Computed values

We ran HSE06 on the arsenic vacancy near the interface between Al₂O₃ and Ga-terminated GaAs(001) (4.7 Å into the GaAs from interface 1, the upper cation-terminated (001) face of GaAs against Al2O3, at a site bonded to 4 Ga) (remark: one site in one model; a metastable level; the defect moves or rebonds away from this site; this method missed its lab check; includes rebonding) and found that its vertical level above valence band of GaAs (charge -2 to -3) is 1.06 eV, its relaxation energy after the vertical transition (charge -2 to -3) is 0.36 eV, its vertical level above valence band of GaAs (charge -3 to -2) is 0.59 eV, its relaxation energy after the vertical transition (charge -3 to -2) is 0.12 eV and its mass-weighted displacement ΔQ between the charge states (-2/-3) is 6.3 amu^½ Å.